DFT-PBEsol run on Fe2WCSn [P4/mmm], +2% biaxial strain in the (001) plane, other dimensions held finished: ⟨dNN⟩ = 2.179 Å, shortest center-to-vertex distance in the C coordination polyhedron = 2.003 Å, distance from carbon to the furthest atom in its first coordination sphere = 2.051 Å
DFT-PBEsol run on wurtz-kesterite Ag2FeSiS4, ++−− spin pattern finished: ⟨dNN⟩ = 2.244 Å
DFT (r2SCAN) run on MgWMn2B4 [Pmmm, no. 47], cell parameters taken from MgCrMn2B4 finished: ⟨dNN⟩ = 1.967 Å, ⟨d⟩ from the W site to its 12 NNs = 2.303 Å
DFT-PBEsol run on SrSiF6 [R-3], on the lattice of SrGeF6 finished: ⟨dNN⟩ = 1.788 Å, ⟨d⟩ from the Si site to its 6 NNs = 1.699 Å
r²SCAN+D3(BJ) run on TeBr [P-1, no. 2], cell parameters taken from TeI finished: ⟨dNN⟩ = 2.754 Å, first-shell ⟨d⟩ at the Br site = 2.815 Å
hybrid DFT (HSE06) run on PbCd3SeTe3 [Pmm2, no. 25], +1% (001) biaxial strain, out-of-plane dimension fixed finished: ⟨dNN⟩ = 2.813 Å, shortest center-to-vertex distance in the Se coordination polyhedron = 2.709 Å, distance from selenium to the furthest atom in its first coordination sphere = 2.948 Å
DFT (r2SCAN) run on ordered PbGe0.4Sn0.6 [Imm2, no. 44], +2% (010) biaxial strain, out-of-plane dimension fixed finished: ⟨dNN⟩ = 2.855 Å, shortest center-to-vertex distance in the Sn coordination polyhedron = 2.765 Å, distance from tin to the furthest atom in its first coordination sphere = 2.952 Å
DFT (r2SCAN) run on FeSbP [Pmn2_1, no. 31], cell parameters taken from RuSbP finished: ⟨dNN⟩ = 2.421 Å, ⟨d⟩ from the Fe site to its 6 NNs = 2.503 Å